Computed values

When Si in place of Ni at the Σ = 9 (221) symmetric tilt grain boundary (tilt axis [1-10]) in CsCl-type NiAl (1 solute atom per 0.74 nm²) is calculated with r²SCAN (remark: not checked against measurements), the segregation energy from a substitutional site in bulk NiAl (negative if bound) (most stable site) is -1.77 eV.